Simulation summary

A Zn atom (with a share of the trapped electrons; neighbours O at 1.91 and 2.03 Å; nearest metal Ga at 2.50 Å; 1.75 Å from the defect) at an O vacancy (charge 0; the missing O was bonded to 1 Ga and 3 Zn; nearest metals Zn at 1.7 Å, Ga at 1.8 Å, Zn at 2.2 Å, Zn at 3.3 Å and Zn at 3.5 Å) in amorphous InGaZnO4 of low density (5.53 g/cm³) was studied in DFT (r2SCAN) (remark: a learned potential made the glass), where its additional s electron count in the atom's sphere compared with its defect-free value equals 0.14.